Simulation summary

compound & symmetry & system & theory & remark & result \\
\hline
tetragonal ZrVGe & I4/mmm, No. 139 & - & r²SCAN & without LO-TO splitting & top zone-centre optical mode 287 cm-1 \\
monoclinic europium diiodide & - & temp. 300 K & r²SCAN+rVV10 & - & intragrain lattice thermal conductivity along a for a grain size of 100 nm 0.46 W/m·K; lattice thermal conductivity along the b axis within a single 100 nm grain 0.71 W/m·K; κ_L along c in a single 100 nm grain 0.52 W/m·K \\
triclinic vanadia & P-1, No. 2 & - & r²SCAN & - & α_e 4.47; polaron binding energy E_pol (electron) 303 meV; polaron-renormalized electron effective mass 8.9 m0; α_h 5.87; mean energy of the longitudinal polar phonons 65 meV \\
triclinic Ag2VO2(AsO4) & P-1, No. 2 & hole transport & HSE06+SOC & The holes are so heavy that they may hop rather than move in bands, which the calculation assumes & thermopower S with 1e+18 carriers/cm³ at 300 K 735 μV K⁻¹; thermopower S with 1e+19 carriers/cm³ at 300 K 537 μV K⁻¹; thermopower S with 1e+20 carriers/cm³ at 300 K 339 μV K⁻¹; thermopower S with 1e+21 carriers/cm³ at 300 K 147 μV K⁻¹ \\
γ-SrRh2As2 & - & - & r²SCAN & - & average on-site harmonic force constant for strontium 51 N/m; average on-site harmonic force constant for rhodium 172 N/m; average on-site harmonic force constant for arsenic 142 N/m \\
C5H9LuN2O8 & C2221 & - & r²SCAN+rVV10 and r²SCAN & - & α_e 10.8; mean energy of the longitudinal polar phonons 45 meV \\
Ag2HgSiSeS3 & Cm & - & r²SCAN & - & convex hull distance ΔE_hull 29 meV atom⁻¹; cohesive energy (E_coh) 3.17 eV atom⁻¹; D_calc 5.56 g/cm^3; formation energy per atom including spin-orbit coupling -0.391 eV atom⁻¹ \\
tetragonal Ag2GaBSe4 & I-4, No. 82 & - & r²SCAN+SOC & - & intrinsic σ/τ along the a axis at 900 K 0.0029 ×10¹⁸ per Ω m s; intrinsic electrical conductivity in the c direction divided by the relaxation time at 900 K 0.0029 ×10¹⁸ per Ω m s \\